DFT results

At the HSE06 level, CuAg2C3N3SeS2 [Cm, no. 8] (remark: doubtful: it includes the strain energy of another functional's geometry) shows an energy of mixing from CuAg2C3N3S3 and CuAg2C3N3Se3 in the Cm structure of -1.658 meV/atom.